First-principles data

GGA-PBEsol predicts that diffusion of the substitutional S–Al-vacancy pair along the Σ3 (111)[1-10] STGB of CsCl-type NiAl (remark: not checked against measurements; the defect's lowest form includes an antisite, and might come apart; a path might leave an antisite behind; may depend on the cell's width; a lower path may exist) has a migration barrier Em, [1-10] direction of 1.69 eV, a migration barrier Em, [11-2] direction of 1.69 eV, a minimum migration barrier over directions, relative to the bulk value of -0.49 eV and a migration barrier in the easiest direction minus the bulk's, plus the segregation energy of -0.94 eV.

r²SCAN gives magnesium diffusing interstitially in hexagonal HfB2 in P6/mmm (remark: not checked against measurements) a migration barrier within the (001) plane of 2.53 eV, a migration energy for three-dimensional diffusion of 3.20 eV, an energy of the true interstitial relative to the lowest-energy configuration, in which it occupies a host site of 2.00 eV and an activation energy for migration as a true interstitial, with no stop on a host atom's site of 0.54 eV.

RPBE on r2SCAN geometries gives nickel diffusing interstitially in orthorhombic TiSi2 in Cmcm (setting with a shortest and b longest) (remark: not checked against measurements) a migration barrier within the (010) plane of 3.03 eV, an upper bound on the 3D migration barrier of 3.39 eV and a formation energy of the highest transition state for Ni migration, referenced to bulk Ni of 3.03 eV.

optB86b-vdW on r2SCAN geometries predicts that germanium diffusing by the vacancy mechanism in cubic RuTi in Pm-3m (substitutional on the Ti site, paired with V_Ti) (remark: not checked against measurements; an upper bound; activation energies built on it missed their lab check) has a migration energy for three-dimensional diffusion of 2.65 eV and a highest saddle-point energy for solute jumps, relative to the most stable solute–vacancy pair of 1.82 eV.